DFT results

DFT-LDA predicts that a (0001) slab of trigonal NbW2 (P-3m1, trigonal) (11.0 Å film) has an average DOS within approximately ±0.2 eV of the Fermi level of 0.907 states/eV per atom.

DFT (PBEsol) predicts that a (11-20) slab of trigonal TiTa2WN4 (P3m1, trigonal) (5.8 Å film) has an average DOS within approximately ±0.2 eV of the Fermi level of 0.685 states/eV per atom.

HSE06 hybrid DFT gives a (11-20) slab of rhombohedral InGa4PSb4 (R3m, rhombohedral) (8.6 Å film) an electron affinity of 3.78 eV.

PBEsol+DMFT gives Al substituting for Zn in Sc4Co3Zn (P4/mmm) (1 in 4) a largest persistent d-electron local moment in the paramagnet of 0.304 μB and a max. instantaneous d moment of 1.458 μB.

r2SCAN meta-GGA predicts that tetragonal Ti2FeIr (P4/mmm, tetragonal) has a formation enthalpy of -0.65 eV/atom.

DSH gives manganese at the tin position (Mn_Sn) in cassiterite (SnO2) (1 in 8) a calculated maximum gap around the Fermi energy of 3.772 eV, a calculated gap between the highest occupied and lowest unoccupied levels of 3.772 eV, a total spin moment ms of the cell of 3 μB and a largest on-site spin moment of 3.086 μB. Experiment gives undoped SnO2 (P42/mnm) a band gap of 3.6 eV (bulk).

r2SCAN meta-GGA gives silver at the iridium position (Ag_Ir) in orthorhombic Ti3Ir2Si3 (Cmcm, orthorhombic) (1 in 12) an average DOS within approximately ±0.4 eV of the Fermi level of 0.604 states/eV per atom.

DFT (PBEsol) predicts that a (11-20) slab of rhombohedral Mg4Au3Cu (R-3m, rhombohedral) (6.8 Å film) has an average DOS within approximately ±0.2 eV of the Fermi level of 0.363 states/eV per atom.

r2SCAN+rVV10 predicts that MnFe2Pt8 (C2/m) has an average DOS within approximately ±0.4 eV of the Fermi level of 0.697 states/eV per atom, an electron spin polarization in an energy window around EF of -18.69 % and a largest on-site spin moment of 4.142 μB.

DFT (PBEsol) predicts that triclinic FeGe3 (P-1, triclinic) has a volume of 15.3 Å³ per atom.

r2SCAN meta-GGA gives the (11-20) surface of InGeGaTe3 (P3m1) (6.3 Å film) an ionisation energy of 4.49 eV.

HSE06 hybrid DFT gives lead at the arsenic position (Pb_As) (site 2 of 3) in tetragonal Sr2PtCu3As4 (P-4m2, tetragonal) (25% Pb) an average DOS within approximately ±0.4 eV of the Fermi level of 0.279 states/eV per atom.

r2SCAN meta-GGA predicts that monoclinic ZrTiMo2C4 (C2/m, monoclinic) has a formation enthalpy of -0.55 eV/atom.

N12 gives cubic TiMnFePt (F-43m, cubic) an average DOS within approximately ±0.4 eV of the Fermi level of 0.689 states/eV per atom, an electron spin polarization in an energy window around EF of 16.05 % and a largest on-site spin moment of 3.205 μB.

r2SCAN+SOC gives tin at the indium position (Sn_In) (10-fold site) in hexagonal BaIr2In9 (P6/mmm, hexagonal) (1 in 18) (remark: doubtful: it includes the strain energy of another functional's geometry) a substitutional energy of 0.37 eV.

r2SCAN+SOC gives tetragonal HfTi2C2N (I4mm, tetragonal) an average DOS within approximately ±0.2 eV of the Fermi level of 0.244 states/eV per atom.

rev-vdW-DF2 predicts that a (100) slab of tetragonal CaMgIn (P4/nmm, tetragonal) (13.3 Å film) (remark: doubtful) has an average DOS within approximately ±0.2 eV of the Fermi level of 0.521 states/eV per atom.

DFT (PBEsol) gives lithium at the palladium position (Li_Pd) (site 3 of 4) in tetragonal Ti2Pd9Ge (P4/mmm, tetragonal) (1 in 36) a substitutional energy of 0.55 eV.

HSE06 hybrid DFT predicts that Ba4SbAsH2 (Imma) has a volume of 30.4 Å³ per atom.

r2SCAN meta-GGA predicts that Ge substituting for Sn in In2SnS (I-42d) (1 in 8) has a substitutional energy of -0.06 eV.

DFT (PBEsol) predicts that tetragonal ScPd5Ag2 (I4/mmm, tetragonal) has a bulk modulus K of 161 GPa.

r2SCAN+D3(BJ)-ATM gives a (100) slab of tetragonal ZrSnO4 (I-4m2, tetragonal) (9.9 Å film) an electron affinity of 3.73 eV.

r2SCAN meta-GGA gives Ga substituting for Si (site 3 of 6) in GeSi3C (R3m) (1 in 18) (remark: doubtful) a substitutional energy of 0.60 eV.

DD-RSH-CAM predicts that P substituting for S (site 2 of 2) in KHS (Pmc21) (1 in 8) (remark: doubtful: differences from other cells or methods may come from unequal k-meshes, smearings or other settings) has a largest on-site spin moment of 0.365 μB.

DFT (PBEsol) gives a (110) slab of tetragonal Ti3TaCoAl5 (P4mm, tetragonal) (7.9 Å film) a net magnetic moment μ of 0.02 μ_B/atom.

r2SCAN meta-GGA gives aluminum at the iron position (Al_Fe) (site 2 of 4) in rhombohedral TaNb3Fe8 (R3m, rhombohedral) (1 in 32) an a-axis lattice constant of 4.868 Å, a lattice parameter c of 23.91 Å, an average bond length at the dopant site (6 nearest neighbors) of 2.474 Å and a relative change in volume per atom of 0.241 %.

r2SCAN meta-GGA gives rhombohedral MgIn8Bi6 (R-3, rhombohedral) an a-axis lattice constant of 8.617 Å and a lattice parameter c of 22.59 Å.

HISS predicts that a (11-20) slab of rhombohedral Li2YO6I (R-3, rhombohedral) (7.7 Å film) (remark: doubtful: it includes the strain energy of another functional's geometry) has a specific surface energy of 1.69 J m⁻².

HSE06 hybrid DFT gives a (110) slab of tetragonal SrHN (I4mm, tetragonal) (13.2 Å film) a calculated lowest direct bandgap of 1.868 eV.

rev-vdW-DF2 predicts that tetragonal Au4Cu4Ge (I4/mmm, tetragonal) has a calculated band gap of 0.00 eV.

HSE06 hybrid DFT gives the (010) surface of Sc6ZnAl5 (Cmmm) (14.2 Å film) an average DOS within approximately ±0.2 eV of the Fermi level of 0.375 states/eV per atom.

DFT (PBEsol) predicts that the (11-20) surface of In2Ga2N3As (P3m1) (3.5 Å film) has a calculated band gap of 1.70 eV.